Computed values

- Ca2NiIr3As4 (calcium nickel iridium arsenide) (space group #115): DFT-r2SCAN cell volume per atom 17.9 Å^3/atom
- Zr-Ni-Sn compound Zr2Ni2Sn (space group #127): DFT-r2SCAN absorptive part ε2 of the interband dielectric function averaged from 800 to 2500 nm 34
- BeGa2Te4 (beryllium gallium telluride) (space group #82): r²SCAN+rVV10 electron effective mass 0.43 m₀
- PbPdO2 (lead palladium oxide) (space group #74): DFT-r2SCAN 6s-projected electron count per Pb site in the occupied bands 1.7, mean energy of the filled lead 6s states measured from the Fermi level -7.41 eV, 6p-projected electron count per Pb site in the occupied bands 1.2, mean energy of the filled lead 6p states measured from the Fermi level -4.40 eV, 4d-projected electron count per Pd site in the occupied bands 8.5, mean energy of the filled palladium 4d states measured from the Fermi level -3.19 eV
- K7O2IBr2 (space group #139): r²SCAN+rVV10 electron effective mass in the ab plane 0.42 m₀, electron effective mass along the c axis 0.54 m₀
- La2RuSn2 (space group C2/m): DFT-r2SCAN ρλ along the worst axis 57.4 ×10⁻¹⁶ Ω m², current spin polarization 14 %
- C10H12N2O2 (space group #2): DFT-HSE06 theoretical VBM–CBM gap 3.56 eV
- La6AlGe2 (lanthanum aluminum germanide) (space group #71): DFT-r2SCAN 44 component of the elastic stiffness tensor in Voigt notation 28.9 GPa, 55 component of the elastic stiffness tensor in Voigt notation 24.9 GPa, 66 component of the elastic stiffness tensor in Voigt notation 23.8 GPa
- K5OBrCl2 (space group Immm): r²SCAN+rVV10 cell volume per atom 29.8 Å^3/atom
- Ti-Pd-In compound TiPd14In (space group #123): DFT-r2SCAN mean Ti Bader volume 9.5 Å³, mean Pd Bader volume 15.7 Å³, mean In Bader volume 13.8 Å³
- Gd3AgO6 (space group P-1): DFT-r2SCAN Weiss temperature -20 K
- K4PaPu3O12 (potassium protactinium plutonium oxide) (space group #139): DFT-r2SCAN hole eff. mass (ab plane) 39 m₀
- Li4Pr3Ge4 (lithium praseodymium germanide) (space group #71): DFT-r2SCAN mean Li Bader volume 3.6 Å³, mean Pr Bader volume 23.1 Å³, mean Ge Bader volume 36.0 Å³
- Yb2Fe12P7 (ytterbium iron phosphide) (space group #174): DFT-r2SCAN distance between the nearest iron and phosphorus atoms 2.25 angstrom, distance between the nearest ytterbium and phosphorus atoms 2.77 angstrom
- Zr-Ni-Ru compound Zr6NiRu5 (space group #71): DFT-r2SCAN formation energy -0.64 eV/atom
- Sc2RhSi3 (scandium rhodium silicide) (space group #8): DFT-r2SCAN (remark: metallic, and in good metals electrons carry most of the heat) bulk-to-shear modulus ratio 2.30, vl 6.47 km/s, shear-wave speed cs 3.39 km/s, average sound speed v_avg 3.80 km/s, Debye temperature 448 K, minimum lattice thermal conductivity κ_min 1.2 W/m·K
- ThRh4B4 (thorium rhodium boride) (space group #137): DFT-r2SCAN R(450 nm) 47 %, R(550 nm) 48 %, R(633 nm) 48 %, R(650 nm) 48 %
- Ho-Os compound Ho3Os (space group #62): DFT-r2SCAN interband imaginary permittivity ε″ at 3 eV 16, interband imaginary permittivity ε″ at 5 eV 6.6
- Nb-Co-Pd compound Nb2CoPd (space group #123): DFT-r2SCAN width of the hyperbolic frequency range 0.00 eV, absorptive part ε2 of the interband dielectric function averaged from 800 to 2500 nm 46
- Y3MgAgAu2Cd2 (space group #38): DFT-r2SCAN g(EF) 0.72 per eV per atom
- Sc3CSe (space group #63): DFT-r2SCAN 44 component of the elastic stiffness tensor in Voigt notation 71.5 GPa, 55 component of the elastic stiffness tensor in Voigt notation 78.7 GPa, 66 component of the elastic stiffness tensor in Voigt notation 82.9 GPa
- RbEuSb (rubidium europium antimonide) (space group #129): r²SCAN+rVV10 total magnetic moment per atom 2.33 μ_B/atom
- Cs2CdMnBr6 (space group R-3m): r²SCAN+U+rVV10 distance between the nearest manganese and bromine atoms 2.67 angstrom, distance between the nearest cadmium and bromine atoms 2.74 angstrom, distance between the nearest cesium and bromine atoms 3.83 angstrom
- Hf3RhN (hafnium rhodium nitride) (space group #63): DFT-r2SCAN 5d-projected electron count per Hf site in the occupied bands 2.8, mean energy of the filled hafnium 5d states measured from the Fermi level -2.55 eV, 4d-projected electron count per Rh site in the occupied bands 8.2, mean energy of the filled rhodium 4d states measured from the Fermi level -3.22 eV, 2p-projected electron count per N site in the occupied bands 4.1, mean energy of the filled nitrogen 2p states measured from the Fermi level -5.23 eV